Calculated properties

surface reaction NH3(ads) + Cl(ads) → NH2(ads) + HCl(ads) on Ir(111) by rev-vdW-DF2 => N-H distance in the transition state (breaking bond) 1.65 Å, H-Cl distance in the transition state (forming bond) 1.42 Å, magnitude of the transition state's imaginary frequency (rigid slab) 524 cm-1, net Bader charge on the adsorbate in the transition state -0.23 e, zero-point correction to the forward barrier -0.19 eV